{"formula": "β-gallia", "case": "Au_Ga defect, octahedral Ga site, +2 charge state, free-carrier scattering neglected, defect concentration 1×10²⁰ cm⁻³", "xc": "HSE06 (partly with r2SCAN force constants) + T-matrix and Boltzmann transport", "remark": "the same calculation in r2SCAN missed its lab check on dopants that give free carriers; the defect's scattering is probably a little low", "average phonon-defect scattering rate at 1.5 THz due to force-constant changes only [ns⁻¹]": 1.1, "average phonon-defect scattering rate at 2 THz due to force-constant changes only [ns⁻¹]": 5.8, "average phonon-defect scattering rate at 3 THz due to force-constant changes only [ns⁻¹]": 28, "average phonon-defect scattering rate at 4 THz due to force-constant changes only [ns⁻¹]": 57, "average phonon-defect scattering rate at 6 THz due to force-constant changes only [ns⁻¹]": 75}
{"formula": "bare RuAl(110)", "case": "surface Ru atom (bonded to H, 6 Al and 4 Ru, and to C of the adsorbate; 0.1 Å above the adsorbate-free surface's top heavy atom; one of 2 alike) beside intact adsorbed Sn(NMe2)4, coverage 1.00 per nm²", "xc": "RPBE ΔSCF on r2SCAN+rVV10 geometries", "remark": "its lab check passed, but had no case like this; partly dissociated, with a bond stretched by over 18%; its calibration, in a metal, may not carry over; at best metastable, as a reacted form is lower", "Ru 3d5/2 core-electron binding energy (CEBE) from E_F on a scale anchored to one measured line [eV]": 278.75}
{"formula": "single-silanol-terminated (101) surface of α-cristobalite SiO2 with a hydroxyl density of 4.9 nm⁻²", "case": "etch step (*NH)2(*O)SiF + HCl(g) → (*NH)2SiClF + *OH (HCl breaking the Si-O back bond; NH in place of two of the site's O neighbours), 1.63 nm² supercell", "xc": "HSE06-D3(BJ)//r2SCAN+rVV10 with a ωB97M-V cluster correction", "remark": "not checked against measurements", "energy change on adsorption of the intact reactant (negative if bound) [eV]": -0.48, "E_rxn (product minus isolated reactants) [eV]": 0.45}
{"formula": "pristine ruthenium (0001) substrate", "case": "surface Ru atom (bonded to 9 Ru, and to C of the adsorbate; level with the adsorbate-free surface's top heavy atom) beside intact adsorbed (benzene)(1,3-cyclohexadiene)ruthenium, at a coverage of 0.99/nm²", "xc": "r2SCAN+rVV10", "remark": "partly dissociated, with a bond stretched by over 18%; at best metastable, as a reacted form is lower", "Ru-Ru bond length (min) [Å]": 2.60, "longest Ru–Ru bond [Å]": 2.74, "Ru–C bond length to the adsorbate [Å]": 2.15}
{"formula": "pristine copper (111) substrate", "case": "C atom (bonded to 3 H and N; one of 6 alike) of intact adsorbed HfCp(NMe2)3, at a coverage of 0.67/nm²", "xc": "PBEsol ΔSCF on r2SCAN+rVV10 geometries", "remark": "not checked against measurements", "chemical shift ΔE_b of the C 1s core level, vacuum-referenced by adding the adsorbate-free surface's work function, relative to C bound to 3 H and N in an isolated HfCp(NMe2)3 molecule [eV]": -0.47}
{"formula": "Ir(111), with a quarter layer of O in fcc hollows (2×2)", "case": "N atom (bonded to 3 Ir of the surface) of adsorbed atomic N, coverage 0.98 per nm²", "xc": "RPBE ΔSCF on r2SCAN+rVV10 geometries", "N 1s core-electron binding energy (CEBE) from E_F on a scale anchored to one measured line [eV]": 397.23}
{"formula": "O on N's site in a stack of amorphous SiO2 between TaN(001) electrodes with 4.0 more O per nm²", "case": "3.5 Å inside the electrode from interface 2, at a site bonded to 6 Ta, 8.0×10¹³ per cm²", "xc": "PBEsol", "remark": "one site in one model; the defect moves or rebonds away from this site; not checked against measurements", "ΔE_f at the gate-electrode Fermi level, O2 and N2 molecules as references [eV]": -0.21}
{"formula": "reaction Mo(N(CH3)2)4* → Mo(N(CH3)2)3* + N(CH3)2* on Mo(110) precovered with 24.0 B per nm²", "case": "1.75 nm² surface supercell", "xc": "harmonic transition-state theory on r2SCAN+rVV10//rev-vdW-DF2", "remark": "the same calculation in rev-vdW-DF2 missed its lab check on clean surfaces' barriers; the saddle has no imaginary mode on a rigid slab; the surface itself rearranges; the search may have missed a lower arrangement of the layer; may be too fast, as any rise to the separated fragments isn't counted", "log10(k_f/s⁻¹) at 200 °C": 13.0, "log10(k_f/s⁻¹) at 300 °C": 13.1, "log10(k_f/s⁻¹) at 400 °C": 13.1, "log10 of the reactive sticking probability at 300 °C": 0.0}
{"formula": "gaseous TiCl2(NH2)", "case": "name: amidodichlorotitanium", "xc": "PBE0-D3(BJ)//ωB97X-D3(BJ)", "remark": "not checked against measurements", "ionisation energy (vertical) [eV]": 8.32, "first adiabatic ionization energy [eV]": 8.10, "EA (vertical) [eV]": 0.84, "adiabatic electron affinity (EA_a) [eV]": 1.23, "vertical detachment energy of the anion [eV]": 1.82}
{"formula": "the reaction CH3NH2* → CH2NH2* + H* on Si-terminated MnP-type RhSi(011) (axes b < a < c)", "xc": "rev-vdW-DF2", "remark": "not checked against measurements", "reaction energy relative to isolated adsorbed species, without coadsorbate interactions [eV]": 0.54}
{"formula": "amorphous InGaZnO4 with 6.9 OH per nm²", "case": "inhibitor layer of butanethiol (bound by BuSH + OH* → C4H9S* + H2O), 1.16 nm² cell", "xc": "HSE06-D3(BJ)//r2SCAN+rVV10", "remark": "r2SCAN+rVV10 missed its lab check on layers' densities and losses; one patch of a glass that a learned potential made; the slab has a lower form", "reaction energy per added molecule from 5.2 to 6 per nm² [eV]": 0.29}
{"formula": "the gas-phase oxidative addition Ru(C6H6) + CH3CH2I → Ru(C2H5)(C6H6)I", "xc": "r2SCAN-D4//ωB97X-D3(BJ) (ωB97X-V for some structures)", "remark": "the same calculation in ωB97M-V missed its lab check on transition metals' reaction enthalpies", "enthalpy change of the reaction at 298 K [kJ/mol]": -315.3}
{"formula": "β-trisilicon tetranitride", "case": "Zn_Si defect, charge -1, spin 1/2, about Cs symmetry, nucleus: N with 3 Si at 1.72 to 1.74 Å, 2.77 Å from the atom with the most spin, mean of 2 alike", "xc": "HSE06", "net p-electron spin within the atom's projector augmented-wave sphere [electrons]": 0.013}
{"formula": "unpassivated, adsorbate-free p(2x2) Si(100) with asymmetric surface dimers", "case": "reaction PH3 → PH2* + H*, 1.18 nm² surface unit cell", "xc": "HSE06-D3(BJ)//r2SCAN+rVV10", "remark": "not checked against measurements", "E(adsorbed products) − E(separated reactants) [eV]": -2.25}
{"formula": "scission of surface-bound Ti(NH)I2 into surface-bound TiI2 and NH on the N/Ti termination of TiN(100)", "xc": "rev-vdW-DF2", "remark": "this method puts whole depositions too far uphill", "reaction energy relative to isolated adsorbed species, without coadsorbate interactions [eV]": 2.11}
{"formula": "gaseous IrCl3(OH)⁻", "case": "triplet, anion of: trichloro(hydroxo)iridium", "xc": "ωB97X-D3(BJ)", "largest ∠Cl–Ir–O [deg]": 179}
{"formula": "decomposition CH3NH* → CH3N* + H* over Ni-terminated δ-Ni2Si(100), indexed with b < a < c", "xc": "optB88-vdW//rev-vdW-DF2", "remark": "not checked against measurements", "reaction energy relative to isolated adsorbed species, without coadsorbate interactions [eV]": 0.52}
{"formula": "rs-MgO (16-f.u. supercell, 2 Mg replaced with Ca)", "case": "one quasi-random cell, stress-free, space group Fmmm, pseudocubic axes a ≤ b ≤ c", "xc": "PBEsol", "remark": "the same calculation in PBEsol on the r2SCAN+rVV10 structure missed its lab check", "aa component of the electronic dielectric tensor": 3.33, "ε_∞ (E ∥ b)": 3.33, "optical permittivity ε_∞ along c": 3.33}
{"formula": "amorphous In-Ga-Zn-O (In:Ga:Zn = 5:1:6)", "case": "Ga atom (bonded to 5 O; 4.00 Å from the defect) at an O vacancy holding two H (charge +2; as one H on metal and a hydroxyl; the missing O was bonded to 1 In and 3 Zn; nearest metals Zn at 1.8 Å, In at 2.0 Å, Zn at 2.4 Å, Zn at 2.4 Å and In at 3.6 Å)", "xc": "LAK on r2SCAN geometries", "remark": "such values missed their lab check; a learned potential made the glass; includes a lasting rearrangement of the glass", "⁷¹Ga quadrupole coupling constant (C_Q) [MHz]": -17.2}
{"formula": "gaseous InH3⁺", "case": "doublet, in loosely held pieces, cation of: indium trihydride", "xc": "ωB97X-D3(BJ)", "ZPVE [eV]": 0.376}
{"formula": "hydroxylated monoclinic HfO2(-111), with 2.3 terminal OH and 2.3 bridging OH per nm², then modified (OH replaced by Cl: 3.1 per nm²)", "case": "recoil ejection of Cl from the surface, 6.889 eV primary knock-on atom Cl, 0.28 Å deeper than the outermost atom, 2 Cl–Hf bonds to the slab, directed along the normal toward vacuum, 1.31 nm² cell, 0 K, one simulation", "xc": "r2SCAN molecular dynamics", "remark": "the fragment may still share charge with the slab where its flight was stopped", "elevation of Cl relative to its starting height at an elapsed time of 8.75 fs [Å]": 0.53, "elevation of Cl relative to its starting height at an elapsed time of 17.75 fs [Å]": 1.02, "elevation of Cl relative to its starting height at an elapsed time of 28.25 fs [Å]": 1.54, "elevation of Cl relative to its starting height at an elapsed time of 38.75 fs [Å]": 2.00, "elevation of Cl relative to its starting height at an elapsed time of 52.25 fs [Å]": 2.54, "elevation of Cl relative to its starting height at an elapsed time of 65.75 fs [Å]": 3.03}
{"formula": "amorphous In-Ga-Zn oxide (In:Ga:Zn = 1:4:1)", "case": "In atom (neighbours O at 2.03, 2.07, 2.12, 2.15 and 2.26 Å; nearest metal Ga at 2.97 Å), defect-free, quenched sample 1", "xc": "LAK ΔSCF on r2SCAN geometries", "remark": "not checked against measurements; a learned potential made the glass", "E_B(In 3d) − ⟨E_B(In 3d, defect-free film)⟩ [eV]": 0.02}
{"formula": "gas-phase oxidative addition Ir(acac)(cod) + HI → IrH(acac)(cod)I", "case": "acac: acetylacetonate, cod: 1,5-cyclooctadiene", "xc": "transition-state theory with Eckart tunneling on r2SCAN-D4//ωB97X-D3(BJ)", "remark": "the same calculation in ωB97M-V missed its lab check on rates; overstated, as the saddle lies below the reactants; may be far slower at low pressure", "log10(k_∞/cm³ molecule⁻¹ s⁻¹) at 100 °C": -9.9, "log10(k_∞/cm³ molecule⁻¹ s⁻¹) at 200 °C": -10.7, "log10(k_∞/cm³ molecule⁻¹ s⁻¹) at 300 °C": -11.3, "log10(k_∞/cm³ molecule⁻¹ s⁻¹) at 400 °C": -11.7}
{"formula": "CoCp(CO)2 adsorbed on bare C54-TiSi2(001)", "case": "not dissociated, surface concentration 0.64E14 cm-2", "xc": "optB88-vdW", "remark": "not checked against measurements; the thin slab distorts; the surface is metastable, as it has a lower form; at best metastable, as a reacted form is lower in r2SCAN+rVV10; a bond of the surface opens", "E_slab+ads − E_slab − E_ads,free [eV]": -3.05}